DFT results

tetragonal magnesium germanium phosphide in P-4m2, no. 115, -1% [100] uniaxial strain by HSE03 -> calculated minimum direct energy gap 0.876 eV, ΔE vs. the undeformed cell 0.820 meV atom⁻¹, uniaxial stress (tension positive) -1.199 GPa [measured: unstrained MgGeP2 (sphalerite, F-43m): band gap 2.0 eV]
trigonal BaV2PdO8 in P-3, no. 147, (11-20) plane strained biaxially by -1% by DD-RSH-CAM -> calculated minimum direct energy gap 4.568 eV